Q: What does DFT-r2SCAN give for cubic SrF<sub>2</sub> in Fm-3m (C1 fluorite lattice, fully relaxed shear along [100] on the (001) plane)?
A: The bond length d of the most stretched F–F pair at a shear strain of 0% is 2.894 angstrom, the bond length d of the most stretched F–F pair at a shear strain of 1.4% is 2.895 angstrom, the bond length d of the most stretched F–F pair at a shear strain of 3.5% is 2.897 angstrom, the bond length d of the most stretched F–F pair at a shear strain of 7% is 2.904 angstrom, the bond length d of the most stretched F–F pair at a shear strain of 10.5% is 2.918 angstrom and the bond length d of the most stretched F–F pair at a shear strain of 14% is 2.936 angstrom.

Q: What does DFT-r2SCAN give for BaF2 in Fm-3m (fluorite-type structure, in shear on (001) along [100], other stresses relaxed) (remark: past the first instability in r2SCAN)?
A: The bond length d of the most stretched F–F pair at a shear strain of 31.5% is 3.522 angstrom, the bond length d of the most stretched F–F pair at a shear strain of 35% is 3.558 angstrom, the bond length d of the most stretched F–F pair at a shear strain of 38.5% is 3.598 angstrom, the bond length d of the most stretched F–F pair at a shear strain of 42% is 3.633 angstrom and the bond length d of the most stretched F–F pair at a shear strain of 45.5% is 3.677 angstrom.